optB88-vdW//rev-vdW-DF2 predicts that the surface reaction Ta(CH3)(NH3)Cl2(a) → Ta(CH3)(NH2)Cl2(a) + H(a) on the N termination of ε-TaN(10-11) (remark: the same calculation in rev-vdW-DF2 missed its lab check) has a reaction barrier measured from the adsorbed reactant of 0.73 eV.
r2SCAN-D4/SMD//B3LYP-D4 predicts that Ge-Si bond oxidation in an aqueous medium with H2O2 as the oxidizing agent (SiGe represented by a Ge(SiH3)(OH)2-SiH3 cluster) (3 further explicit waters, etchant at 1 mol/L, a second alternative to the lowest path found, multistep oxidation) (remark: this method missed its lab check; ωB97M-V's barriers for Ge and SiGe are far above those from measured etch rates) has an activation free energy at 25 °C (largest rise from the reactants or any earlier minimum) of 64.6 kJ mol⁻¹.
r2SCAN+rVV10 predicts that the reconstructed fluorinated wurtzite ZnO(10-10) surface bearing F, after adsorption of 6.0 HF molecules per nm² (surface unit cell of 1.34 nm²) (remark: a rebuilt layer, which a real surface needn't reach) has a vacuum level shift relative to the unmodified surface, referenced to the electrostatic potential deep in the slab of -0.41 eV.
RPBE//rev-vdW-DF2 gives the reaction TiCl4* + Si* → TiCl3* + SiCl* on Si-terminated TiSi(210) (axes b < c < a) (remark: a lower minimum lies just before the saddle) an E_act vs. separately adsorbed reactants of 0.91 eV.
PBEsol on r2SCAN geometries gives Ir interstitial in a-MoN (optimized from starting points in the largest free-volume pockets, avg. over sites) (remark: the same calculation in r2SCAN missed its lab check; a learned potential made the glass; single hops understate the barrier to diffusion) an activation energy of the lowest-barrier elementary jump of 1.33 eV and a solution energy at the easiest hop's saddle against bulk Ir of 2.27 eV.
PBEsol on rescaled r2SCAN geometries (VASP) predicts that scandium on a gallium site at an antiphase domain boundary lying on (110) in GaAs [F-43m] (laterally displaced from the ideal structure, net charge 0 e (e > 0)) (remark: not checked against measurements; the reference site may not be converged) has a segregation energy at the site closest to the fault plane (negative = bound) of 0.708 eV and a ΔE_seg (most favorable site near the fault, negative = segregation favored) of -0.100 eV.
r2SCAN molecular dynamics gives the silicon recoil atom in SiO2 (α-quartz type, PKA coordinated by 4 O, 180-atom supercell, 0 K, recoil direction [-0.76 1 -0.24 0.7], 9° from the direction to a bonded neighbor, impact parameter 0.2 Å with the O atom 1.6 Å ahead, PKA energy 29.7 eV, single trajectory) a recoil atom kinetic energy after 3.94 fs of 15.61 eV, a recoil atom kinetic energy after 5.61 fs of 5.89 eV, a recoil atom kinetic energy after 7.4 fs of 2.06 eV, a recoil atom kinetic energy after 11.41 fs of 0.93 eV, a recoil atom kinetic energy after 16.92 fs of 0.76 eV and a recoil atom kinetic energy after 24.98 fs of 0.19 eV.
r2SCAN gives an In atom (neighbours O at 2.12, 2.15, 2.19, 2.21, 2.26 and 2.43 Å; nearest metal Zn at 3.11 Å; 5.46 Å from the defect) at an O vacancy holding one H (charge 0; as H on metal; the missing O was bonded to 4 In; nearest metals In at 2.0 Å, In at 2.2 Å, In at 2.2 Å, In at 2.7 Å and Zn at 3.6 Å) in amorphous ternary oxide containing indium and zinc in a mole ratio of 2 to 1 (remark: a learned potential made the glass; it may ionize in a larger cell; this form is never the stable one in HSE06) a spin-up minus spin-down s-electron count in the atomic PAW sphere of 0.003 electrons, a p-projected spin density integrated over the atomic PAW sphere of 0.002 electrons and an atomic d spin population ρd within the PAW radius of 0.001 electrons.
r2SCAN on HSE06 geometries predicts that N_i in beta-Si3N4 (charge 0, spin 1/2, about Cs symmetry, nucleus: Si with 4 N at 1.72 to 1.74 Å, 4.25 Å from the atom with the most spin, mean of 2 alike) (remark: the isotropic part lacks core polarization) has a ²⁹Si a_iso of -6.97 MHz and an anisotropic ²⁹Si hyperfine constant b (A∥ = a + 2b) of -0.77 MHz.
scalar-relativistic ωB97M-V gives an isolated neutral He–Ta atom pair (lowest state found, referenced to the free atoms) (remark: not checked against measurements) an interaction potential at an internuclear distance of 0.35 Å of 664.9 eV, an interaction potential at an internuclear distance of 0.4 Å of 470.2 eV, an interaction potential at an internuclear distance of 0.45 Å of 339.4 eV and an interaction potential at an internuclear distance of 0.5 Å of 249.1 eV.
binary-encounter-Bethe (BEB) theory on Hartree-Fock orbitals with an ωB97M-V threshold gives gaseous SOBr2 (name: thionyl bromide) (remark: not checked against measurements) a maximum of the total ionization cross section σ_ion(E) for electron collisions of 11.4 Å² and an incident electron energy at maximum ionization cross section of 72 eV.
r2SCAN gives Mo [Im-3m] (in tension along [210], other stresses relaxed) a lowest phonon frequency at 12.5% tensile strain (small-supercell wavevectors, translational modes excluded, negative if imaginary) of 2.76 THz.
harmonic transition-state theory on RPBE//rev-vdW-DF2 predicts that the reaction Ni(EtCp)* → Ni* + (EtCp)* on Ni/Si-terminated NiSi(111) (remark: the saddle has no imaginary mode on a rigid slab; DFT didn't follow the whole path) has a log10 k_fwd (s⁻¹) at 200 °C of 0.4, a log10 k_fwd (s⁻¹) at 300 °C of 2.5, a log10 k_fwd (s⁻¹) at 400 °C of 4.0 and a log10 of the backward rate constant in site⁻¹ s⁻¹ at 300 °C and unit coverages of 2.7.
DLPNO-CCSD(T)/CBS//B3LYP-D4 plus ωB97M-V/SMD solvation predicts that the hydrolysis of the Si–C bond of Si(CH3)3-CH3 (a low-k organosilicate cluster model) in aqueous solution (3 further explicit waters, in pure water, dissociative path) (remark: this method missed its lab check) has an activation free energy at 25 °C (largest rise from the reactants or any earlier minimum) of 233.0 kJ mol⁻¹ and a lg(k/s⁻¹) per bond from Eyring theory in pure H2O at 25 °C of -28.0.
RPBE//rev-vdW-DF2 predicts that Al(CH3)2Cl on the (111) surface of copper (remark: the same calculation in rev-vdW-DF2 missed its lab check) has a chemisorption or physisorption energy (negative if bound) of 0.00 eV and an E_f (vs. Al(s), CH4(g), HCl(g), H2(g)) of 0.25 eV.
ωB97M-V//r2SCAN+rVV10 predicts that the reaction La* + 3 Cl* + 2 NH3(g) → La vacancy + LaCl3(NH3)2(g) at a top La atom (originally bonded to 8 Cl) on LaCl3(10-10) facet (surface unit cell of 1.96 nm²) (remark: not checked against measurements) has a ΔE_rxn per atom removed (overall reaction) of 3.07 eV.
PBEsol predicts that the asymmetric 76° grain boundary (-1 -5 2)/(-1 1 0) in C49 ZrSi2 (remark: not checked against measurements) has a γGB of 1.29 J m-2.
HSE06 gives a vacancy on the O sublattice of ZnInGaO4 [R3m] (ordered model, O site with 1 Zn and 3 In neighbors, q = 0) (remark: a lower structure may have been missed; this charge state may not be the stable one) a shortest vacancy–Zn distance of 1.76 Å, a shortest vacancy–In distance of 2.14 Å and a separation between the vacant lattice site and the 2nd through 3rd closest neighboring indium atoms of 2.16 Å.
PBEsol predicts that tetragonal (P42/nmc) HfO2 doped with 25 at.% Ge (cation basis) (zero stress, one Hf24Ge8O64 special quasirandom structure (SQS)) (remark: the same calculation in r2SCAN+rVV10 missed its lab check; the tetragonal cell is distorted, and is tetragonal only on average; the cell is held, and may deform if free) has an average low-frequency dielectric constant at constant strain of 31.3, a lowest principal static κ at fixed strain of 18.0, an intermediate principal static dielectric constant at constant strain of 30.5 and an ε_max^S (static, largest principal value) of 45.4.
ωB97X-D3(BJ) predicts that the reactant adduct in the vapor-phase protolysis step In(CH3)3 + N2H4 → In(NH2NH)(CH3)2 + CH4 (singlet state) has a length of the In–C bond that is cleaved in the reaction of 2.17 Å, a MBO(In–C) for the bond broken during the reaction of 1.01, a length of the H–N bond that is cleaved in the reaction of 1.01 Å, a MBO(H–N) for the bond broken during the reaction of 0.98, an In–N distance (bond formed in the reaction) of 2.41 Å and a Mayer bond order for the indium–nitrogen bond established in the course of the reaction of 0.26.
B2GP-PLYP-D3(BJ)//ωB97X-D3(BJ) predicts that gaseous NiHBr (name: bromohydridonickel) (remark: not checked against measurements) has a vertical IP of 10.40 eV, an adiabatic ionization potential with rearrangement of the cation of 7.78 eV, a vertical electron affinity of 2.84 eV, an adiabatic EA of 3.05 eV and a negative-ion vertical detachment energy of 3.07 eV.
r2SCAN+rVV10 gives wurtzite Al0.75Sc0.25N alloyed with La at 2.08% of the cation sites (zero pressure, one Al35Sc12LaN48 SQS, single-domain state) (remark: not checked against measurements) an elastic constant C11 of 317 GPa, an elastic constant C12 of 145 GPa, an elastic constant C13 of 127 GPa, an elastic constant C33 of 250 GPa and an elastic constant C44 of 98 GPa.
RPBE//rev-vdW-DF2 gives ring opening of adsorbed cyclo[CCCH(O)CHCHCH] to CHCHCHCCCHO* on Ru(10-11) (remark: not checked against measurements) an energy change of the surface reaction, each species adsorbed on its own of -0.80 eV.
ωB97X-D3(BJ) gives the gas-phase ligand exchange Ru(CH3)Cp(CO)2 + BH3 → RuHCp(CO)2 + BH2CH3 a ΔS‡(298 K, 1 bar) relative to separated reactants on the singlet surface of -148.2 J/(mol K) and a zero-point energy of the singlet transition state relative to the separated reactants of 10.3 kJ mol⁻¹.